CuPd2O3 in Cccm, temperature: 300, mass of: Pd, mass: 195.1 by Boltzmann equation in r2SCAN+rVV10, with Pd's mass set to 195.1 => mean width of the phonons, as a share of their frequency, at 300 K by the Boltzmann equation in r2SCAN, with one element's mass changed 0.48 %, share of the lattice thermal conductivity that is tunnelling between modes at 300 K by the Boltzmann equation in r2SCAN, with one element's mass changed 0.44 %, share of the heat-carrying phonons' scattering that is by four-phonon collisions at 300 K by the Boltzmann equation in r2SCAN, with one element's mass changed 8.5 %, free path beyond which half of the heat is carried at 300 K by the Boltzmann equation in r2SCAN, with one element's mass changed 203.1 nm
MoBO3 in R-3c, temperature: 300, mass of: Mo, mass: 45.0 by Boltzmann equation in r2SCAN, with Mo's mass set to 45 => mean width of the phonons, as a share of their frequency, at 300 K by the Boltzmann equation in r2SCAN, with one element's mass changed 0.50 %, share of the lattice thermal conductivity that is tunnelling between modes at 300 K by the Boltzmann equation in r2SCAN, with one element's mass changed 1.00 %, share of the heat-carrying phonons' scattering that is by four-phonon collisions at 300 K by the Boltzmann equation in r2SCAN, with one element's mass changed 5.0 %, free path beyond which half of the heat is carried at 300 K by the Boltzmann equation in r2SCAN, with one element's mass changed 67.9 nm
CsHgInSe3 in C2/c, temperature: 300, mass of: In, mass: 69.7 by Boltzmann equation in r2SCAN+rVV10, with In's mass set to 69.7 => mean width of the phonons, as a share of their frequency, at 300 K by the Boltzmann equation in r2SCAN, with one element's mass changed 9.80 %
PbWO4 in I41/amd, temperature: 300, mass of: Pb, mass: 87.6 by Boltzmann equation in r2SCAN, with Pb's mass set to 87.6 => mean width of the phonons, as a share of their frequency, at 300 K by the Boltzmann equation in r2SCAN, with one element's mass changed 14.97 %
Cs6Rb2AuTl6In5 in R-3c, temperature: 300, mass of: Au, mass: 35.0 by Boltzmann equation in r2SCAN+rVV10, with Au's mass set to 35 => mean width of the phonons, as a share of their frequency, at 300 K by the Boltzmann equation in r2SCAN, with one element's mass changed 18.22 %
pyrite-type PdF2, temperature: 300, mass of: Pd, mass: 58.7 by Boltzmann equation in r2SCAN, with Pd's mass set to 58.7 => mean width of the phonons, as a share of their frequency, at 300 K by the Boltzmann equation in r2SCAN, with one element's mass changed 1.21 %, share of the lattice thermal conductivity that is tunnelling between modes at 300 K by the Boltzmann equation in r2SCAN, with one element's mass changed 3.47 %, share of the heat-carrying phonons' scattering that is by four-phonon collisions at 300 K by the Boltzmann equation in r2SCAN, with one element's mass changed 11.6 %, free path beyond which half of the heat is carried at 300 K by the Boltzmann equation in r2SCAN, with one element's mass changed 22.7 nm
Mg2VO3 in I4/mmm, temperature: 300, mass of: V, mass: 24.3 by Boltzmann equation in r2SCAN, with V's mass set to 24.3 => mean width of the phonons, as a share of their frequency, at 300 K by the Boltzmann equation in r2SCAN, with one element's mass changed 0.72 %, share of the lattice thermal conductivity that is tunnelling between modes at 300 K by the Boltzmann equation in r2SCAN, with one element's mass changed 1.35 %, share of the heat-carrying phonons' scattering that is by four-phonon collisions at 300 K by the Boltzmann equation in r2SCAN, with one element's mass changed 10.1 %, free path beyond which half of the heat is carried at 300 K by the Boltzmann equation in r2SCAN, with one element's mass changed 28.3 nm
Heusler Ru2ZrSn, temperature: 300, mass of: Zr, mass: 47.9 by Boltzmann equation in r2SCAN+rVV10, with Zr's mass set to 47.9 => mean width of the phonons, as a share of their frequency, at 300 K by the Boltzmann equation in r2SCAN, with one element's mass changed 0.30 %, share of the lattice thermal conductivity that is tunnelling between modes at 300 K by the Boltzmann equation in r2SCAN, with one element's mass changed 0.54 %, share of the heat-carrying phonons' scattering that is by four-phonon collisions at 300 K by the Boltzmann equation in r2SCAN, with one element's mass changed 4.8 %, free path beyond which half of the heat is carried at 300 K by the Boltzmann equation in r2SCAN, with one element's mass changed 58.4 nm
Cr4Ga in R-3m, temperature: 300, mass of: Ga, mass: 27.0 by Boltzmann equation in r2SCAN, with Ga's mass set to 27 => mean width of the phonons, as a share of their frequency, at 300 K by the Boltzmann equation in r2SCAN, with one element's mass changed 0.20 %, share of the lattice thermal conductivity that is tunnelling between modes at 300 K by the Boltzmann equation in r2SCAN, with one element's mass changed 0.00 %, share of the heat-carrying phonons' scattering that is by four-phonon collisions at 300 K by the Boltzmann equation in r2SCAN, with one element's mass changed 6.0 %, free path beyond which half of the heat is carried at 300 K by the Boltzmann equation in r2SCAN, with one element's mass changed 46.4 nm
ZrTiRu2Rh2Al2 in P-4m2, temperature: 300, mass of: Zr, mass: 47.9 by Boltzmann equation in r2SCAN, with Zr's mass set to 47.9 => mean width of the phonons, as a share of their frequency, at 300 K by the Boltzmann equation in r2SCAN, with one element's mass changed 0.40 %, share of the lattice thermal conductivity that is tunnelling between modes at 300 K by the Boltzmann equation in r2SCAN, with one element's mass changed 1.00 %, share of the heat-carrying phonons' scattering that is by four-phonon collisions at 300 K by the Boltzmann equation in r2SCAN, with one element's mass changed 3.0 %, free path beyond which half of the heat is carried at 300 K by the Boltzmann equation in r2SCAN, with one element's mass changed 42.2 nm
Na5InSe4 in Pbca, temperature: 300, mass of: Na, mass: 133.0 by Boltzmann equation in r2SCAN+rVV10, with Na's mass set to 133 => mean width of the phonons, as a share of their frequency, at 300 K by the Boltzmann equation in r2SCAN, with one element's mass changed 4.02 %, share of the lattice thermal conductivity that is tunnelling between modes at 300 K by the Boltzmann equation in r2SCAN, with one element's mass changed 28.23 %, share of the heat-carrying phonons' scattering that is by four-phonon collisions at 300 K by the Boltzmann equation in r2SCAN, with one element's mass changed 9.3 %, free path beyond which half of the heat is carried at 300 K by the Boltzmann equation in r2SCAN, with one element's mass changed 32.5 nm